HSE06 run on GdOI (space group No. 129) finished: calculated least direct gap = 4.69 eV, calculated band gap with spin-orbit coupling = 4.17 eV
r2SCAN run on La₁₇Al₄Si₉N₃₃ (space group No. 216) finished: volume = 14.5 Å³ per atom
r2SCAN+U run on BiMn₂PaO₈ (space group No. 119) finished: formation energy = -2.18 eV per atom
r2SCAN+U run on Co2CrTi3(PO4)6 (space group R3) finished: calculated band gap = 0.64 eV
r2SCAN run on HoFe₂Si₂ (space group No. 139) finished: mean spins with what they induce (Fe) = 2.49 μB
r2SCAN run on Sr₂CaAg₃ (space group No. 164) finished: resistivity times mean free path along worst axis = 13.2 ×10⁻¹⁶ Ω m²
r2SCAN run on NbAu8Al2 (space group C2/m) finished: nearest neighbours (Au–Al) = 2.67 Å, nearest neighbours (Nb–Au) = 2.84 Å
r2SCAN+rVV10 run on Y₂RhBi (space group No. 11) finished: interband ε2 (3 eV) = 13, interband ε2 (5 eV) = 9.4